Simulation summary

Calculations on orthorhombic IrCo6Ni5 [Immm] with r²SCAN yield an electronic DOS in a window of about ±0.4 eV centered on the Fermi energy of 0.859 states/eV per atom, a spin polarisation near the Fermi level of -62.81 % and a largest on-site spin moment of 2.014 Bohr magnetons.
Calculations on a neutral manganese vacancy (V_Mn) (14-fold site) in rhombohedral Mn3Ga4 [R-3m] (28-atom cell, Ga-rich) with PET-OMat-S (machine-learned potential) yield a formation enthalpy of 0.53 eV.
With MS-PBEl, we obtain for a barium atom occupying a francium lattice site (Ba_Fr) in cubic Fr2AgAsBr6 [Fm-3m] (1 in 8) a calculated max. energy gap near E_F of 0.876 eV and a calculated energy separation between the highest filled and lowest empty states of 0.000 eV.
Calculations on a nitrogen atom occupying a carbon lattice site (N_C) (site 7 of 8) in rhombohedral TaSi7C8 [R3m] (12.5% N) with GFN1-xTB (tight binding) yield an electronic DOS in a window of about ±0.4 eV centered on the Fermi energy of 0.155 states/eV per atom.
With GGA-PBEsol, we obtain for orthorhombic Y3Zn2Al3 [Cmcm] an E_form of -0.46 eV atom⁻¹.
Calculations on a neutral cobalt vacancy (V_Co) in cubic TaCo4Cu [F-43m] (24-atom cell) with r²SCAN yield an average outward displacement of the defect's nearest neighbors of -0.179 Å and a maximum displacement of a host atom from its unrelaxed position of 0.244 Å.
Calculations on a tetragonal SrGaN(100) slab [P4/nmm] (5.7 Å film) with WC yield an ionization potential of 3.55 eV.
With HSE, we obtain for a neutral chlorine vacancy (V_Cl) in tetragonal ordered LiCl0.5Br0.5 [P-4m2] (32-atom cell, from the pure elements) (remark: doubtful: it includes the strain energy of another functional's geometry) a formation enthalpy of 4.79 eV.